First-principles data

DFT-HSE06 run on MgZnSe2 (P-4m2, tetragonal), nitrogen incorporated on the selenium sublattice, ordered alloy finished: r_min(N–Se), charge state q = +1 = 1.98 Å, Δr(N) from the lattice site, q = +1 = 1.26 Å